First-principles data

At the transition-state theory on rev-vdW-DF2//r2SCAN+rVV10 level, the ligand transfer Cl* + HCOOH → HCOO* + HCl, which hands HCOO to a top Cu atom (originally bonded to 4 Cl) on (001) surface of CuCl2 (cell area 1.67 nm²) (remark: r2SCAN+rVV10 missed its lab check on barriers; a lower magnetic state may exist; its electronic state is in doubt; the saddle may be that of another motion) shows a common logarithm of the reaction frequency per free site in s⁻¹ at 150 °C, gas supplied at 1 Torr of -17.0, a common logarithm of the reaction frequency per free site in s⁻¹ at 250 °C, gas supplied at 1 Torr of -13.4, a common logarithm of the reaction frequency per free site in s⁻¹ at 350 °C, gas supplied at 1 Torr of -11.0, a log10 of the surface reaction rate constant in s⁻¹ at 150 °C, from the adsorbed state of -8.9, a log10 of the surface reaction rate constant in s⁻¹ at 250 °C, from the adsorbed state of -5.0 and a log10 of the surface reaction rate constant in s⁻¹ at 350 °C, from the adsorbed state of -2.4.
According to transition-state theory on r2SCAN+rVV10, the etch step (*Si)3SiH + H2O(g) → (*Si)2SiH(OH) + *SiH (H2O breaking the Si-Si back bond) on Si(111):H with one H per top Si (cell area 1.15 nm²) (remark: this method missed its lab check on barriers) has a common logarithm of the reaction frequency per free site in s⁻¹ at 25 °C, gas supplied at 1 Torr of -24.4, a common logarithm of the reaction frequency per free site in s⁻¹ at 250 °C, gas supplied at 1 Torr of -12.9 and a common logarithm of the reaction frequency per free site in s⁻¹ at 600 °C, gas supplied at 1 Torr of -6.6.